DFT results

GW (G0W0 from PBEsol) predicts that ordered Ge<sub>0.5</sub>Si<sub>0.5</sub>O<sub>2</sub> (Cmmm, No. 65) (+2% [010] uniaxial strain) has a computed smallest direct gap of 4.875 eV.
PBEsol predicts that NbW (Cmmm, No. 65) (+0.75% [010] uniaxial strain) has a distance from W to its farthest first-shell neighbor of 2.781 Å and a strain averaged over the two transverse directions of -0.269 %.
rSCAN predicts that Fe<sub>2</sub>MnNi<sub>2</sub> (I4mm, No. 107) has an electronic density of states near the Fermi level (within about 0.2 eV) of 0.574 states/eV per atom, a DOS spin polarization near E<sub>F</sub> of -29.94 % and a highest spin moment of any atom of 3.127 Bohr magnetons.
PET-OMat-S (machine-learned potential) predicts that Co<sub>2</sub>PdNi<sub>3</sub> (P3m1, No. 156) ((0001) biaxial strain, ε = -1.5%) has a mean atomic volume of 11.4 Å³ per atom.